DFT results

crystal & symmetry & case & method & remark & result \\
\hline
compacted amorphous SiO2 & - & reaction Si-O + H2O → Si-OH + H-O of one molecule with one Si-O bond, one bond selected for low E_product, r = 1.64 Å, θ(Si–O–Si) = 123°, nearest neighbors of attacked Si: 4 O, of leaving O: 2 Si & rev-vdW-DF2 on r²SCAN+rVV10 geometries & the same calculation in r2SCAN+rVV10 missed its lab check on reaction energies; the glass is a bond-switching model & ΔE_rxn (vs. free molecule + empty glass, negative = favourable) -0.57 eV \\
reaction Mo((CH3)3CN)2(N(CH3)2)2* → Mo(CH3C(CH2)(CH3)N)((CH3)3CN)(N(CH3)2)2* + H* on Mo(110) precovered with 9.1 H per nm² & - & slab cell with a surface area of 1.75 nm² & rev-vdW-DF2 & this method missed its lab check on clean surfaces' barriers & transition-state energy relative to the adsorbed reactant 0.93 eV; transition-state energy referenced to the vapour-phase reactant -3.23 eV; transition-state destabilisation relative to the clean surface, both energies referenced to the gas (positive = less stable) 0.68 eV \\
diamond cubic Si & Fd-3m & C on Si's site next to interstitial H, charge +1, atom: Si with 1 C at 1.98 Å and 3 Si at 2.36 to 2.41 Å, 2.0 Å from the defect & HSE06 ΔSCF on r²SCAN geometries & such values missed their lab check; one k-point can split like atoms by about 0.3 eV; the frozen core may make Si's shifts 10 to 20% too large & ΔBE(Si 2p) vs. defect-free bulk 0.82 eV \\
ZrO2 & Pca21 & Pt on Zr's site & DFT-r2SCAN & - & Bader charge on Pt for defect charge state q = +2 1.94 e; Bader charge on Pt for defect charge state q = +1 1.79 e; Bader charge on Pt for defect charge state q = 0 1.62 e; Bader charge on Pt for defect charge state q = -1 1.31 e; Bader charge on Pt for defect charge state q = -2 0.89 e; Bader charge on Pt for defect charge state q = -4 0.05 e \\
O-adsorbed monolayer MoS2 at a coverage of 8.6 O nm⁻² & - & 1.40 nm² slab cell & r²SCAN+rVV10 & a rebuilt layer, which a real surface needn't reach & mean net atomic charge (Bader) before modification, surface Mo that gains 1 added O neighbours 1.33 e; post-modification mean Bader charge of surface Mo bound to 1 added O 1.55 e; mean Mo–S back-bond length before modification, for back bonds that stay intact, surface Mo bonded to 1 of the added O 2.403 angstrom; mean Mo–S back-bond length after modification, intact back bonds of surface Mo bonded to 1 added O 2.403 angstrom \\
gaseous CHI3 & - & name: triiodomethane & PBE0-D3(BJ)//ωB97X-D3(BJ) & - & ionization energy without geometry relaxation 8.83 eV \\
Ru(CH3C(CH)CHC(CH2)CH3)(EtCp) adsorbed on Ru(0001) & - & - & rev-vdW-DF2 & this method missed its lab check; some starts fell apart, so it may be short-lived & E_form (ref. Ru(s), CH4(g), H2(g)) 10.31 eV \\
Mo(NH)Br2_ads → MoBr2_ads + NH_ads on Mo2N(001) (β phase, Mo/N surface termination) & - & - & harmonic transition-state theory on optB88-vdW//rev-vdW-DF2 & the same calculation in rev-vdW-DF2 missed its lab check on barriers; the saddle has no imaginary mode on a rigid slab & log10(k_f/s⁻¹) at 200 °C 6.1; log10(k_f/s⁻¹) at 300 °C 7.4; log10(k_f/s⁻¹) at 400 °C 8.3; log₁₀(k_−1/s⁻¹), reverse step, per site with θ = 1 for each reacting adsorbate, T = 300 °C 4.7 \\
CCHCH2CCCH2CHC* + O* -> CCHCH2CCCHCHC* + OH* on Ir (211) & - & - & optB88-vdW//rev-vdW-DF2 & the same calculation in rev-vdW-DF2 missed its lab check & E_TS − E_IS, with the reactants adsorbed separately as the initial state 1.13 eV \\
orthorhombic Sc2Os5B4 & Pbam & r2SCAN-relaxed structure, c < a < b & DFT-HSE06 & its Fermi surface is small, so slight doping could change this greatly & Sharvin conductance per unit area through the (111) plane 0.0472 ×10¹⁵ S/m² \\
the gas-phase dissociative electron attachment e⁻ + GeO(OH) → Ge(OH)⁻ + O & - & - & PBE0-D3(BJ)//ωB97X-D3(BJ) & not checked against measurements & reaction threshold energy from thermochemistry at 0 K 3.40 eV \\
a-InGaZnO4 obtained at a quenching rate of 3 K ps⁻¹ & - & Zn atom (neighbours O at 1.80, 1.85 and 1.99 Å; nearest metal Zn at 2.85 Å; 2.4 Å from the defect) at an O vacancy (charge +2; the missing O was bonded to 2 In, 1 Ga and 1 Zn; nearest metals In at 2.3 Å, Zn at 2.4 Å, In at 2.4 Å, Ga at 2.7 Å and Zn at 3.2 Å) & DFT-r2SCAN & not checked against measurements; a learned potential made the glass; without the cell's charged background, about 0.2 eV higher per unit of positive charge; with the core hole its sign may differ & initial-state Zn 1s core-level binding energy shift relative to the Zn average in the defect-free film 1.50 eV; initial-state zinc 1s core-electron binding energy minus that of the same atom without the defect 1.38 eV \\
gas-phase bond fission of AlF2Br yielding AlFBr + F & - & - & B2GP-PLYP-D3(BJ)//ωB97X-D3(BJ) & not checked against measurements & ΔE_diss(0 K) 6.53 eV \\
As dangling bond with one As, one Ga and one In back-bond near the Al2O3/As-terminated In0.5Ga0.5As(001) interface & - & 1.4 Å into the In0.5Ga0.5As from interface 2, the lower As-terminated (001) face of In0.5Ga0.5As against Al2O3, total charge 0, reaction: As• + H2 → As-H + H & r²SCAN+rVV10 & one path at one site in one model; a route with other bond changes is lower; the released atom ends up bonded, not free; a doubtful saddle; no saddle lies above both ends; not checked against measurements & transition-state energy relative to the isolated neutral dangling bond and gas-phase H2 0.40 eV \\
Ca3Tl5 & Cmcm & r2SCAN structure, axes b < a < c & LAK + Boltzmann transport with a constant mean free path & not checked against measurements & orbital MR (B ⊥ I, Bλ = 100 T nm, three-axis average) 4.1 %; orbital MR (B ⊥ I, Bλ = 1000 T nm, three-axis average) 74 %; three-axis-averaged longitudinal orbital magnetoresistance at Bλ = 100 T·nm 1.9 %; three-axis-averaged longitudinal orbital magnetoresistance at Bλ = 1000 T·nm 25 % \\
the aqueous reaction HF + Si(OH)(GeH3)2(SiH3) → SiF(OH)(GeH3)2 + SiH4 & - & undissociated molecules at 1 mol/L in pure water, no explicit solvent & LC-ωPBE-D3(BJ)/SMD//B3LYP-D4 & checked against only a few measurements; the continuum hydrates HF too weakly & reaction free energy at 25 °C -119.7 kJ mol⁻¹ \\
tetragonal YRh2Si2 & I4/mmm & - & RPBE & not checked against measurements & ħ²ω_p² (Drude, E ∥ a) 12.6 eV²; square of the intraband plasma energy along the c axis 25.6 eV² \\
formation of SiN(CH3)2* and an adsorbed fluorine atom from SiFN(CH3)2* on silicon-terminated C49-type TiSi2(021) (Miller indices for a < c < b) & - & - & optB88-vdW//rev-vdW-DF2 & the same calculation in rev-vdW-DF2 missed its lab check & transition-state energy relative to the adsorbed reactant 0.83 eV \\
wurtzite GaN with Y on 16.7% of the cation sites & - & (0001) film at -1% biaxial strain, one quasi-random Ga40Y8N48 cell & r²SCAN+rVV10 & not checked against measurements & v_L along c at constant D 7.25 km s⁻¹ \\
gas-phase negative ion formation via e⁻ + PF2Br → PF2⁻ + Br & - & - & ωB97M-V//ωB97X-D3(BJ) & not checked against measurements & reaction threshold energy from thermochemistry at 0 K 2.19 eV \\
isolated neutral Cl–Pd atom pair & - & best candidate found for the electronic ground state & scalar-relativistic r²SCAN & - & energy of the highest occupied orbital at an internuclear distance of 1.2 Å -5.62 eV; energy of the highest occupied orbital at an internuclear distance of 1.3 Å -5.52 eV; energy of the highest occupied orbital at an internuclear distance of 1.4 Å -5.50 eV; energy of the highest occupied orbital at an internuclear distance of 1.5 Å -5.52 eV; energy of the highest occupied orbital at an internuclear distance of 1.6 Å -5.57 eV; energy of the highest occupied orbital at an internuclear distance of 1.8 Å -5.63 eV \\
amorphous In-Ga-Zn-O (In:Ga:Zn = 2:1:1) & - & O atom (bonded to 1 In, 1 Ga and 2 Zn; 3.09 Å from the defect) at interstitial H (charge -1; as a hydroxyl; nearest metals In at 2.5 Å, In at 2.7 Å, Zn at 2.8 Å, Zn at 2.8 Å and In at 2.9 Å) & HSE06 on r²SCAN geometries & such values missed their lab check; a learned potential made the glass; the structure isn't a minimum in HSE06; metals trap two of the electrons, and in HSE06 such forms are almost never as stable as charge +1; includes a lasting rearrangement of the glass & ¹⁷O quadrupolar coupling constant C_Q 4.03 MHz \\
cubic RuAl & Pm-3m & unsupported 1.04-nm-thick nanosheet with (100) faces, made, thickness 7 atomic layers, two Al-terminated surfaces, plus an ordered top-side H adlayer, areal density 5.6 at./nm², T = 300 K, I ∥ [011] & PBEsol on rescaled r²SCAN geometries & not checked against measurements & ballistic conductance per width G/W at -0.2 eV relative to the Fermi level 12.5 G₀/nm; ballistic conductance per width G/W at -0.1 eV relative to the Fermi level 12.1 G₀/nm; ballistic conductance per width G/W at +0.1 eV relative to the Fermi level 9.42 G₀/nm; ballistic conductance per width G/W at +0.2 eV relative to the Fermi level 8.34 G₀/nm \\
amorphous MoO3, OH coverage 4.1 nm⁻² (native MoOx model) & - & reaction [C4H9O3P]H* + HfCl4 → [C4H9O3P]HfCl3* + HCl at a full inhibitor layer of butylphosphonic acid (bound by BuPO3H2 + OH* → PC4H10O3* + H2O; 3.4 per nm²), 1.46 nm² supercell, gas pressure 10 Pa & transition-state theory on rev-vdW-DF2//r²SCAN+rVV10 & not checked against measurements; a structure isn't fully relaxed; from a constrained structure, not a true saddle; one patch of a glass that a learned potential made; with estimated vibrations & Arrhenius activation energy at 250 °C, relative to the adsorbed state 0.23 eV; log10(k/s⁻¹) from the adsorbed state at 250 °C 10.9 \\